At the HSE06 level, Se on W's site in free-standing monolayer WSe2 (2H) under 2% biaxial compression (remark: an unsure charge correction; such values missed their lab check) shows a transition level ε(-2/-1) measured from the VBM of 2.34 eV, a transition level ε(-2/-1) measured down from the CBM of -0.19 eV and a (-1/-2) charge transition level relative to the vacuum level of -3.06 eV. According to binary-encounter-Bethe (BEB) theory on Hartree-Fock orbitals with an ωB97M-V threshold, gaseous Ge(NH2)4 (name: tetraaminogermane) (remark: not checked against measurements) has a Maxwell-averaged electron ionisation rate coefficient ⟨σv⟩ at Te = 2 eV of 4e-16 m³/s, a Maxwell-averaged electron ionisation rate coefficient ⟨σv⟩ at Te = 3 eV of 2.9e-15 m³/s, a Maxwell-averaged electron ionisation rate coefficient ⟨σv⟩ at Te = 5 eV of 1.8e-14 m³/s and a Maxwell-averaged electron ionisation rate coefficient ⟨σv⟩ at Te = 10 eV of 9.1e-14 m³/s. According to r2SCAN with HSE06 band edges, P on N's site in Si2ON2 in Cmc21 (with the pure elements as reservoirs) (remark: not converged with the cell's size; not checked against measurements) has a defect formation enthalpy with the Fermi energy at midgap of 4.20 eV and a favoured charge state with the Fermi energy at the middle of the band gap of 0.00 e. At the optB88-vdW//rev-vdW-DF2 level, HN(CH3)2 adsorbed on Mo/N-terminated β-Mo2N(001) (remark: the same calculation in rev-vdW-DF2 missed its lab check on binding energies) shows a G_ads (harmonic), 10 Pa, 200 °C of -0.25 eV, a G_ads (harmonic), 10 Pa, 300 °C of 0.01 eV and a G_ads (harmonic), 10 Pa, 400 °C of 0.27 eV. At the RPBE on r2SCAN+rVV10 geometries level, one Ta atom on free-standing monolayer 1H-MoS2 with O in place of both S atoms of one column (remark: the same calculation in r2SCAN+rVV10 missed its lab check; a lower state that displaces an atom of the sheet isn't counted) shows a −ΔE_ads at the most stable site, relative to the free atom of 4.43 eV and an energy of the lowest-energy site referenced to the adatom on the pristine sheet of -2.12 eV. At the B2GP-PLYP-D3(BJ)//ωB97X-D3(BJ) level, the gas-phase EI fragmentation pathway GeF₂I₂ + e⁻ → GeF₂I + I⁺ + 2e⁻ (remark: not checked against measurements) shows a thermochemical onset at 0 K of 12.83 eV. According to CCSD(T)//ωB97X-D3(BJ), gaseous HfMeCl2 (name: dichloro(methyl)hafnium) (remark: not checked against measurements) has an IP_vert of 7.65 eV, an adiabatic IP of 7.29 eV, a vertical first electron affinity of 1.14 eV, an adiabatic electron affinity (EA_a) of 1.19 eV and a vertical electron detachment energy of the anion of 1.26 eV. According to rev-vdW-DF2, MnP-type cobalt monophosphide has a maximum phonon frequency without non-analytical term correction (NAC) of 432 cm⁻¹, a ZPE of 0.050 eV/atom and a vibrational contribution to the molar entropy at 298 K, per mole of formula units of 44.4 J/(mol K). At the rev-vdW-DF2//r2SCAN+rVV10 level, the reaction O-H* + Si2H6 → O-SiH2(SiH3)* + H2 on methylated amorphous SiO2 (a model of SiOCH), with 2.8 Si-CH3 and 1.4 OH per nm² (1.45 nm² cell) (remark: r2SCAN+rVV10 missed its lab check on barriers; one patch of a glass that a learned potential made; the slab may have a lower form) shows a surface reaction barrier starting from the adsorbed state of 1.60 eV and a transition-state energy referenced to the reactants at infinite separation of 1.18 eV. According to DD-RSH-CAM, Sb on Dy's site in Dy2O3 in Ia-3 (on the 8a site with 6 O neighbours at a mean 2.28 Å) (remark: the host's gap may be too wide; 4f levels left out) has a transition level ε(0/+2) measured from the VBM of 4.39 eV, a transition level ε(0/+2) measured down from the CBM of 2.35 eV, a transition level ε(-2/0) measured from the VBM of 5.67 eV and a transition level ε(-2/0) measured down from the CBM of 1.07 eV. According to ωB97M-V//ωB97X-D3(BJ), gaseous Cu(hfac)(vtms) (name: (hexafluoroacetylacetonato)(vinyltrimethylsilane)copper) (remark: not checked against measurements) has a vertical first electron affinity of 0.80 eV, an adiabatic electron affinity (EA_a) of 1.36 eV and a vertical electron detachment energy of the anion of 1.77 eV. At the CCSD(T)//PBE0-D3(BJ) level, the gas-phase reaction SnMe(NMe2)3 + NH3 → Sn(NH2)(NMe2)3 + CH4 (remark: not checked against measurements; the barrier from the reactants' complex may be much higher) shows a one-step enthalpic barrier at 298 K, measured from the isolated reactants of 168.1 kJ/mol. According to PBE0-D3(BJ), the gas-phase reaction TeH(OtBu) → Te + tBuOH (remark: not checked against measurements; the products need a change of spin) has a HTS − H_reactants at 298 K, single step of 153.8 kJ/mol and a single-step entropy of the transition state relative to the reactants at 298 K and 1 bar of -4 J/(mol K). According to RPBE//rev-vdW-DF2, the reaction Ru(C2H5)Cp(CO)2* → Ru(cyclo[CCHCHCHCH])(C2H5)(CO)2* + H* on Ru(10-11) (remark: this method puts whole depositions too far uphill; a ligand is bound by another atom than usual; a pose with a barely broken bond is lower) has a ΔE of reaction with adsorbates at infinite separation of -1.09 eV. At the LAK on r2SCAN geometries level, an O atom (bonded to 2 In and 1 Zn; 3.55 Å from the defect) at interstitial H (charge -1; as a hydroxyl; nearest metals Ga at 2.5 Å, Zn at 2.5 Å, In at 2.7 Å, Zn at 3.0 Å and In at 3.1 Å) in low-density a-InGaZnO₄ (ρ = 5.24 g/cm³) (remark: such values missed their lab check; a learned potential made the glass; it may ionize in a larger cell; metals trap two of the electrons, and in HSE06 such forms are almost never as stable as charge +1; includes a lasting rearrangement of the glass) shows a ¹⁷O quadrupole coupling constant (C_Q) of 5.35 MHz. At the r2SCAN level, an O atom (bonded to 1 In and 2 Zn; 3.36 Å from the defect) at an O vacancy holding one H (charge -1; as H on metal; the missing O was bonded to 2 In, 1 Ga and 1 Zn; nearest metals In at 2.0 Å, Zn at 2.0 Å, Ga at 2.5 Å, In at 2.6 Å and Zn at 3.1 Å) in amorphous indium gallium zinc oxide with an atomic ratio of In:Ga:Zn = 1:3:6 (remark: not checked against measurements; a learned potential made the glass; the structure isn't a minimum in HSE06; metals trap two of the electrons, and in HSE06 such forms are almost never as stable as charge +1; includes a lasting rearrangement of the glass; without the cell's charged background, about 0.2 eV higher per unit of positive charge; with the core hole its sign may differ) shows an initial-state contribution to the O 1s binding energy shift from the average over O atoms in the defect-free film of -0.52 eV and a defect-induced initial-state shift in the O 1s binding energy of the same atom of -0.08 eV.